Calculated properties

Compound	Space group	System	Theory	Remark	Result
BaCu2SnSeS3	P1	-	r2SCAN+rVV10	-	Ba RMS displacement per axis at 0 K 0.042 Å; Cu RMS displacement per axis at 0 K 0.057 Å; Sn RMS displacement per axis at 0 K 0.040 Å; Se RMS displacement per axis at 0 K 0.046 Å; S RMS displacement per axis at 0 K 0.055 Å
BiOCl monolayer contacted by Al(111)	-	-	r2SCAN+rVV10 with HSE06 band edges	this method failed a lab check: a barrier's change between two contacts, against spectra	electron Schottky barrier -0.372 eV; hole Schottky barrier 3.793 eV
CaV₃O₅	No. 11	-	r2SCAN+U shifted to the HSE06 gap	-	n at 589 nm 1.46
CaTi₂O₅	No. 55	Ca self-interstitial (Caᵢ), under the most favorable growth conditions for the defect	r2SCAN with HSE06 band edges	further charges may be stable	energy of formation for net charge +1 with the electron chemical potential at the VBM -0.19 eV
K₂CaSi₂O₅(CO₃)	No. 182	calculated at 300 K	DFT (r2SCAN)	-	upper cut-off frequency enclosing 50% of the integrated spectral thermal conductivity κ(ω) 116 cm^-1
La₄YN₄	No. 12	-	DFT (r2SCAN)	-	bare plasma frequency ωpl 2.73 eV; rms band velocity at the Fermi level 3.94 ×10⁵ m/s; ρλ 27.7 ×10⁻¹⁶ Ω m²; smallest intraband plasma frequency 2.31 eV; ħω_p (max) 3.37 eV; ρλ along the most favorable axis 19.0 ×10⁻¹⁶ Ω m²
Ca₄Cu₃Zn₂P₅	No. 194	CB electrons	HSE06 + spin-orbit coupling	-	(S²σ/τ)_max at room temperature 14 ×10¹⁰ W/(m K² s); (S²σ/τ)_max at T = 600 K 43 ×10¹⁰ W/(m K² s); (S²σ/τ)_max at T = 900 K 73 ×10¹⁰ W/(m K² s)
Pd₅AuP	No. 123	Mössbauer hyperfine parameters of 197Au	DFT (r2SCAN)	-	nuclear quadrupole splitting of Au 0.73 mm/s; Vzz at the Au nucleus 6.86 ×10²¹ V/m²; ηQ(Au) 0.00
SbAsTe₃	No. 12	CB electrons	HSE06 + spin-orbit coupling	-	(PF/τ)_max (300 K, abs(S) ≥ 100 μV/K) 12 ×10¹⁰ W/(m K² s)
monolayer BiITe stacked on monolayer WS₂	-	-	r2SCAN+rVV10 with HSE06 band edges	this method failed a lab check: barrier for holes	valence band lineup (WS₂ measured from BiITe) -0.117 eV
CoGaRhO₄	No. 91	-	r2SCAN+U shifted to the HSE06 gap	-	computed offset of the absorption onset above the band gap 0.46 eV; optical absorption edge at 10 μm⁻¹ (direct transitions only) 3.58 eV; ideal solar cell efficiency for a 0.5 μm thick absorber with direct absorption only 3.2 %
Hf₂AuB₂	No. 65	-	DFT (r2SCAN)	-	magnitude of the Au quadrupole coupling constant 73.7 MHz; Au NQR frequency ν_NQR (highest line) 36.9 MHz; Vzz at the B nucleus 0.53 ×10²¹ V/m²; ηQ(B) 0.41; magnitude of the B quadrupole coupling constant 0.523 MHz; B NQR frequency ν_NQR (highest line) 0.269 MHz
Pb₃ZrTi₂O₉	No. 25	Al-on-Zr substitution (Al_{Zr}), under the most favorable growth conditions for the defect	r2SCAN with HSE06 band edges	further charges may be stable	energy of defect formation with the Fermi level at the gap centre -0.07 eV
NbCoB₂	No. 62	-	r2SCAN + spin-orbit coupling	-	MAE density 0.27 MJ/m³; E_MAE 0.064 meV per magnetic atom
SrPdPt₂O₆	No. 65	-	DFT (r2SCAN)	-	polaron mass for electrons 3.1 m₀
BaCe₂CuSe₅	No. 140	-	r2SCAN+rVV10	-	barium 5p occupation number per atom 6.0; band center ε_5p − E_VBM of occupied Ba states -13.02 eV; cerium 5d occupation number per atom 2.0; cerium 4f occupation number per atom 1.1; band center ε_4f − E_VBM of occupied Ce states -0.66 eV; copper 3d occupation number per atom 9.7